DFT (PBEsol) gives ScGaAl2O6 (R3) (+0.5% uniaxial strain along [0001]) a mean lateral strain ε_lat of -0.100 %.
DFT (PBE) predicts that La3FeAl2O9 (P4/mmm) (-3% uniaxial strain along [001]) has a mean lateral strain ε_lat of 0.855 %.
DFT-LDA gives Mn₆ZnGeC₂ (No. 123) (uniaxially strained by +1% along [001]) a mean lateral strain ε_lat of -0.174 %.
rev-vdW-DF2 predicts that TaSnPtS₆ (No. 156) (uniaxially strained by -1% along [11̄00]) has a mean lateral strain ε_lat of 0.322 %.
DFT (PBEsol) predicts that CaCdGeP₂ (No. 186) (uniaxially strained by -2% along [112̄0]) has a mean lateral strain ε_lat of 0.612 %.
rev-vdW-DF2 predicts that Ge₂BiSbS₅ (No. 160) (uniaxially strained by +4.5% along [11̄00]) has a mean lateral strain ε_lat of -1.334 %.
DFT (PBEsol) gives Sc6GaC2Bi (P4/mmm) (+2% uniaxial strain along [001]) a mean lateral strain ε_lat of -0.274 %.
DFT (PBEsol) gives Hf₃Mo₂CrN₆ (No. 156) (uniaxially strained by +1% along [112̄0]) (remark: not the ground state) a mean lateral strain ε_lat of -0.204 %.
DFT (r2SCAN) predicts that PbSiGe₂ (No. 156) (uniaxially strained by -2.25% along [0001]) has a mean lateral strain ε_lat of 0.424 %.
DFT (PBEsol) gives alpha-Si3N4 (P31c) (-2% uniaxial strain along [1-100]) a mean lateral strain ε_lat of 0.519 %.
DFT (PBEsol) predicts that 27R-silicon carbide (No. 160) (uniaxially strained by -1.6% along [11̄00]) has a mean lateral strain ε_lat of 0.252 %.
DFT (PBEsol) predicts that Mg₂PdZn (No. 123) (uniaxially strained by -3% along [110]) has a mean lateral strain ε_lat of 1.231 %.
DFT (PBE) gives Fe₂RhNi (No. 123) (uniaxially strained by -1.5% along [001]) a mean lateral strain ε_lat of 0.531 %.
DFT (PBEsol) predicts that NdFeNi₄ (No. 187) (uniaxially strained by -1.2% along [0001]) has a mean lateral strain ε_lat of 0.567 %.
DFT (r2SCAN) gives PbSnTe₂ (No. 123) (uniaxially strained by +2.4% along [001]) a mean lateral strain ε_lat of -0.110 %.
DFT (PBE) gives rutile molybdenum dioxide (uniaxially strained by -3% along [110]) a mean lateral strain ε_lat of 0.536 %.
DFT (PBEsol) predicts that TiS (titanium monosulfide) (No. 187) (uniaxially strained by +2% along [0001]) has a mean lateral strain ε_lat of -0.585 %.
PBE+D3(BJ) gives WMoS3Se (P3m1) (+3% uniaxial strain along [1-100]) a mean lateral strain ε_lat of -0.509 %.
DFT (PBE) predicts that Hf₂Ti₂CN₃ (No. 166) (uniaxially strained by +4.5% along [0001]) has a mean lateral strain ε_lat of -1.012 %.
DFT (PBEsol) gives Pr₂CN₂O₂ (No. 164) (uniaxially strained by -0.75% along [112̄0]) a mean lateral strain ε_lat of 0.240 %.
DFT (PBEsol) gives LaCuOS (lanthanum copper oxysulfide) (No. 129) (uniaxially strained by +3% along [110]) a mean lateral strain ε_lat of -0.982 %.
DFT (PBEsol) predicts that TlPO₃ (thallium metaphosphate) (No. 114) (uniaxially strained by +1% along [001]) has a mean lateral strain ε_lat of -0.319 %.
DFT (PBEsol) gives TaWCo6 (P-6m2) (-1% uniaxial strain along [0001]) a mean lateral strain ε_lat of 0.251 %.
DFT (r2SCAN) gives AgCuAl₃ (No. 8) (uniaxially strained by +2.4% along [100]) a mean lateral strain ε_lat of -1.056 %.